DFT results

## pyrochlore Lu<sub>2</sub>Zr<sub>2</sub>O<sub>7</sub> in Fd-3m, #227
DFT (PBEsol) results
average volume per atom: 13 Å^3/atom

## Ru<sub>4</sub>Ir<sub>3</sub>RhCo<sub>2</sub> in C2, #5
DFT (PBEsol) results
average volume per atom: 13 Å^3/atom

## Sn<sub>2</sub>ZnCdTe<sub>4</sub> in P3m1, #156, biaxially strained by -1% in the (0001) plane
rev-vdW-DF2 results
average volume per atom: 35 Å^3/atom

## SiSn in I-4, #82, biaxially strained by -1.6% in the (001) plane
HSE06 hybrid DFT results
average volume per atom: 26 Å^3/atom